Calculated properties

formula; space group; system; functional; remark; result
gas-phase reaction cyclo[C(CH3)(SiH3)CHCHCHCH] → MeCp + SiH3; -; -; a collision-limit estimate on CCSD(T)//PBE0-D3(BJ) with Lindemann falloff; not checked against measurements; log10 of the upper-bound rate coefficient in s⁻¹ (300 °C, 100 Pa N₂ buffer gas) -6.1
an extra N atom in amorphous Ta36Si14N50; -; in one cell, at the highest saddle of the easiest endless path, with nearby atoms Si 1.66, Ta 2.03, Ta 2.05 Å away, without zero-point energy; r2SCAN; "not checked against measurements; a cell of the glass isn't fully settled; exchange with the host's own atoms wasn't searched, and may be easier; for H in metallic glasses such barriers are mostly above the measured ones; a learned potential made the glass"; "permeation activation energy (per atom, referenced to gas-phase N₂) 0.85 eV; diffusion activation energy 2.82 eV"
gaseous AlHCl2; -; name: dichlorohydridoaluminium; ωB97M-V without VV10//ωB97X-D3(BJ); -; molecular dipole moment 1.08 D
gas-phase dissociative electron attachment e⁻ + WO2(OH)(OtBu) → WO2(OtBu) + OH⁻; -; -; PBE0-D3(BJ)//ωB97X-D3(BJ); not checked against measurements; thermochemical threshold at 0 K 3.44 eV
gas-phase ion-pair formation e⁻ + InMe2(nPr) → InMe2⁻ + nPr⁺ (rearranged) + e⁻; -; -; CCSD(T)//ωB97X-D3(BJ); not checked against measurements; thermochemical threshold at 0 K 8.54 eV
clean Ru(0001); -; "bis(ethylcyclopentadienyl)ruthenium adsorbed on a full inhibitor layer of 2,2,6,6-tetramethyl-3,5-heptanedione (enol) (bound by Hthd → C11H19O2* + ½ H2; 1.9 per nm²), 1.57 nm² surface unit cell"; rev-vdW-DF2//r²SCAN+rVV10; not checked against measurements; molecular adsorption energy (negative if bound) -0.56 eV
densified amorphous SiO₂ network; -; one NO molecule, diffusion bottleneck of a single cell, in an Si9O9 ring, centered 2.04 Å from the closest atom of the guest-free glass, closest contact d(N–O) = 2.23 Å; r²SCAN on r²SCAN+rVV10 geometries; "not checked against measurements; the glass is a bond-switching model; the search can miss sites where the gas takes an electron or reacts"; "bottleneck energy of the easiest permeation path through the glass, relative to the permeant in vacuum 1.79 eV; E_a for diffusion (highest transition state on the easiest route through the glass vs. the most stable site) 1.70 eV"
non-crystalline In-Ga oxide of metal composition In:Ga = 1:1; -; "Ga atom (with a share of the trapped electrons; neighbours O at 1.86, 1.90, 2.01 and 2.18 Å; nearest metal In at 2.65 Å; 1.58 Å from the defect) at an O vacancy (charge 0; the missing O was bonded to 1 In and 3 Ga; nearest metals In at 1.5 Å, Ga at 1.6 Å, Ga at 2.7 Å, Ga at 2.7 Å and Ga at 3.1 Å)"; r²SCAN ΔSCF; "not checked against measurements; a learned potential made the glass; includes a lasting rearrangement of the glass"; core-electron binding energy shift ΔCEBE of Ga 2p from the Ga mean in the defect-free film -0.32 eV
gas-phase oxidative insertion of Ir(Me-amd)(CO)₂ into NH₃ to form IrH(Me-amd)(NH₂)(CO)₂; -; Me-amd: N,N'-dimethylacetamidinate; PBE0-D3(BJ)//ωB97X-D3(BJ); the same calculation in ωB97M-V missed its lab check on transition metals' reaction enthalpies; ΔH_r(T = 298 K) 43.1 kJ/mol
atomic H adsorbed on bare monoclinic ZrO2(-111); -; coverage 0.75 per nm²; r²SCAN+rVV10; "a self-trapped state could be lower; the gap nearly closes, so it's sensitive to the cell and method"; "adsorbate charge state from Bader charge analysis (net charge, electron gain negative) 0.58 e; vacuum-level change caused by the adsorbate -0.41 eV; size of the Hirshfeld-partitioned spin moment on the adsorbed species 0.00 μ_B"
amorphous InGaZnO₄ quenched at 3 K/ps; -; "O atom (bonded to 1 In and 2 Ga; 3.59 Å from the defect) at interstitial H (charge -1; as a hydroxyl; nearest metals Zn at 2.3 Å, Ga at 2.3 Å, In at 2.5 Å, Ga at 2.8 Å and In at 2.8 Å)"; HSE06 on r²SCAN geometries; "such values missed their lab check; a learned potential made the glass; it may ionize in a larger cell; metals trap two of the electrons, and in HSE06 such forms are almost never as stable as charge +1"; ¹⁷O quadrupolar coupling constant C_Q 6.42 MHz
a Si dangling bond (backed by three Si) near the interface of HfO2 on Si(001); -; 0.6 Å into the Si from interface 1, the upper (001) face of Si against HfO2, total charge 0, reaction: among the atoms of Si• + HF, a step that breaks Si-Si, Hf-F and O-H and forms Si-F, Si-H and O-Hf; r²SCAN + transition-state theory with a kT/h prefactor; "one path at one site in one model; a more direct path may be much lower; an end point may not be fully relaxed; more than one step, with one saddle converged; not checked against measurements"; "lg(k_f/s⁻¹), ZPE-corrected, at 125 °C -4.2; lg(k_f/s⁻¹), ZPE-corrected, at 400 °C 3.0"
amorphous oxide with a metal composition of In:Ga:Zn = 3:2:1; -; O atom (bonded to 4 In at 2.10 to 2.26 Å), quenched, defect-free, sample ID 2; LAK on r²SCAN geometries; "such values missed their lab check; a learned potential made the glass"; ¹⁷O quadrupolar coupling constant C_Q 2.56 MHz
gaseous PbBr; -; name: lead monobromide; binary-encounter-Bethe (BEB) theory on Hartree-Fock orbitals with an ωB97M-V threshold; "not checked against measurements; too low, as an outer core shell is left out"; "peak total electron-impact ionisation cross-section 9.07 Å²; electron energy at the ionization cross section maximum 50 eV"
monoclinic hafnium dioxide; P2₁/c, No. 14; hafnium interstitial, spin magnetic moments of 0 and 1 μB in charge states +2 and +1, respectively; HSE06; "a lower electronic state was found; the host also self-traps holes; such energies were too low in their lab check"; "vertical photoluminescence energy for hole capture at charge +1 3.48 eV; vertical absorption energy for exciting a valence band electron to the defect at charge +2 5.06 eV"
clean Mo(110); -; reaction W(CO)6 → W(CO)5* + CO* (dissociative adsorption), surface cell area 1.12 nm²; transition-state theory on r²SCAN+rVV10; this method missed its lab check on barriers; "log k (base 10, s⁻¹) referenced to the adsorbed state, T = 100 °C 11.6; log k (base 10, s⁻¹) referenced to the adsorbed state, T = 200 °C 11.8; log k (base 10, s⁻¹) referenced to the adsorbed state, T = 300 °C 11.9; log k (base 10, s⁻¹) referenced to the adsorbed state, T = 400 °C 12.0"
splitting of chemisorbed CO₂ into adsorbed CO and an oxygen adatom on Si-terminated TaSi₂(101̄2); -; -; optB88-vdW//rev-vdW-DF2; "not checked against measurements; the surface itself rearranges"; surface reaction energy ΔE, each adsorbate in its own cell -1.57 eV
isolated neutral Cs–Re diatomic system; -; lowest-energy state found, with respect to the isolated atoms; scalar-relativistic LDA; not checked against measurements; "interaction energy at a separation of 0.9 Å 503.5 eV; interaction energy at a separation of 1 Å 319.4 eV; interaction energy at a separation of 1.1 Å 205.5 eV"
2H-MoS2; P63/mmc; Mg on Mo's site; r²SCAN+rVV10 with HSE06 band edges; -; "ε(-/0) − E_v 0.34 eV; E_c − ε(-/0) 1.14 eV; ε(2-/-) − E_v 0.92 eV; E_c − ε(2-/-) 0.56 eV"
Si₀.₅Ge₀.₅(001) 2×1 surface with spectator H adatoms away from the reaction site; -; reaction SiH2Cl2(g) → SiH2Cl* + Cl* (dissociative adsorption) at the two atoms of one dimer (bare Si and bare Si), surface cell area 2.46 nm²; transition-state theory on r²SCAN+rVV10; "this method missed its lab check on barriers; one random arrangement of the alloy"; "log rate (base 10, s⁻¹ per free site) with the gas at 1 Torr as the initial state, at 400 °C 2.7; log rate (base 10, s⁻¹ per free site) with the gas at 1 Torr as the initial state, at 600 °C 2.5; log rate (base 10, s⁻¹ per free site) with the gas at 1 Torr as the initial state, at 800 °C 2.3; log rate (base 10, s⁻¹ per free site) with the gas at 1 Torr as the initial state, at 1000 °C 2.3; log k (base 10, s⁻¹) referenced to the adsorbed state, T = 400 °C 10.9; log k (base 10, s⁻¹) referenced to the adsorbed state, T = 600 °C 11.1"
Ca₂In; Pnma, No. 62; r²SCAN geometry, b < a < c setting; LAK + Boltzmann transport with a constant mean free path; the same calculation in r2SCAN missed its lab check; "weak-field ordinary Hall coefficient at 295 K with the magnetic field along the a axis -2.80 ×10⁻¹⁰ m³/C; ordinary low-field Hall coefficient R_H for B ∥ b at 295 K (negative for electrons) -6.17 ×10⁻¹⁰ m³/C; initial slope dρ_H/dB of the ordinary Hall resistivity at 295 K for B ∥ c (negative if electron-like) -0.697 ×10⁻¹⁰ m³/C; orientationally averaged weak-field ordinary Hall coefficient at 295 K -3.22 ×10⁻¹⁰ m³/C"
gaseous TeCl(NH2); -; name: amidochlorotellurium; ωB97M-V//ωB97X-D3(BJ); not checked against measurements; "IE_v 8.61 eV; adiabatic IP 8.36 eV; vertical electron affinity 0.10 eV; adiabatic electron affinity (EA_a) 1.49 eV"
amorphous oxide with a metal composition of In:Ga:Zn = 2:1:3; -; "O atom (bonded to 3 In and 1 Ga; to 2 In and 1 Ga without the defect; 3.35 Å from the defect) at an O vacancy (charge 0; the missing O was bonded to 1 In, 1 Ga and 2 Zn; nearest metals Zn at 1.7 Å, In at 1.7 Å, Ga at 2.0 Å, Zn at 2.4 Å and Zn at 3.5 Å)"; LAK on r²SCAN geometries; "such values missed their lab check; a learned potential made the glass; it may ionize in a larger cell; includes a lasting rearrangement of the glass"; ¹⁷O quadrupolar coupling constant C_Q -2.66 MHz
isolated neutral Mn–Y diatomic system; -; lowest-energy state found, with respect to the isolated atoms; scalar-relativistic MP2; not checked against measurements; "interaction energy at a separation of 0.9 Å 170.7 eV; interaction energy at a separation of 1 Å 99.63 eV; interaction energy at a separation of 1.1 Å 58.04 eV; interaction energy at a separation of 2.2 Å 1.458 eV"
gas-phase reaction e + RuHCl → RuH + Cl⁺ + 2e; -; -; PBE0-D3(BJ)//ωB97X-D3(BJ); "not checked against measurements; a ground state's spin is unsure"; thermochemical threshold at 0 K 16.46 eV
amorphous Al2O3 with 7.2 OH per nm²; -; "reaction MoF6 → MoF5* + F* at a full inhibitor layer of acetic acid (bound by AcOH + OH* → C2H3O2* + H2O; 5.4 per nm²), less one molecule per cell,, 1.11 nm² cell"; r²SCAN+rVV10; "not checked against measurements; one patch of a glass that a learned potential made; the reference layer relaxed to a lower form; the slab has a lower form"; "transition-state energy relative to the separated reactants 0.90 eV; activation energy E_a referenced to the adsorbed state 1.46 eV; transition-state energy difference between the inhibited and uninhibited surfaces (inhibited − uninhibited, each at its best site) 2.70 eV"
gaseous Zr(NEt2)⁺; -; triplet, rearranged, cation of: (diethylamido)zirconium; ωB97M-V//ωB97X-D3(BJ); the singlet is spin-contaminated, so the true gap is probably about twice this; E_el(S = 0) − E_el(S = 1) 0.15 eV
cobalt metal; P6₃/mmc, No. 194; C atoms dispersed at random in the lattice interstices, defect-to-lattice-site ratio 12.0:100, initial spin moments aligned parallel; PBEsol; -; "minimum interatomic distance r_min for C-C pairs 2.54 Å; d_min(C–Co) 1.79 Å; minimum interatomic distance r_min for Co-Co pairs 2.34 Å"
amorphous hydrogenated silicon carbide (a-SiC:H) containing 42 at.% hydrogen (Si₄₀C₄₄H₆₀ model); -; reaction Si-CH3 + NH3 → Si-NH2 + CH4 of one molecule with one Si-CH3 bond, at one 1.86 Å bond picked for a low product, with the attacked Si bonded to 4 C, and the leaving C to 3 H and 1 Si at angles of 107°, 113° and 114° to the bond; transition-state theory on r²SCAN+rVV10; "not checked against measurements; the glass is a bond-switching model; no tunnelling or back reaction"; common logarithm of the preexponential factor A in s⁻¹ (T = 900 °C, zero-point contribution included) 12.6
N-covered Al(111) at a coverage of 7.3 N atoms/nm², starting from the clean surface; -; reaction 1/2 N2(g) → N(surface), surface unit cell of 0.83 nm²; rev-vdW-DF2//r²SCAN+rVV10; "r2SCAN+rVV10 missed its lab check; a rebuilt layer, which a real surface needn't reach"; "average reaction energy from zero to this coverage -1.65 eV; mean reaction energy between 4.8 nm⁻² and this coverage -1.76 eV"
amorphous SiO₂ with one OH group to six Si, containing one interstitial Zn atom; -; charge q = +1, E_F − E_VBM = E_g/2, mean of the per-cell minimum-energy sites; DD-PBE0 on r²SCAN geometries; "not checked against measurements; the glass is a bond-switching model"; solution energy referenced to the isolated Zn atom -0.40 eV
TiN (100), bare; -; "reaction RuCp2 → C10H9Ru* + H* (by C-H scission, on the surface's metal atoms; RuCp2 = bis(cyclopentadienyl)ruthenium) at a full inhibitor layer of butanethiol (bound by BuSH → C4H9S* + ½ H2; 5.6 per nm²), 10 Pa gas pressure, 1.78 nm² cell"; transition-state theory on optB88-vdW//r²SCAN+rVV10; "not checked against measurements; from a constrained structure, not a true saddle; the final products' energy is unknown; the inhibitors move aside, over an unknown barrier; the reference layer relaxed to a lower form; with estimated vibrations"; "log10(r_net / s⁻¹) per site at 150 °C, competing reactions neglected -63.1; log10(r_net / s⁻¹) per site at 250 °C, competing reactions neglected -51.0; log10(r_net / s⁻¹) per site at 350 °C, competing reactions neglected -42.7"